ZnRh₄Hf₂Sc [R3̄m] by DFT (PBEsol) -> volume per atom 15.7 Å^3/atom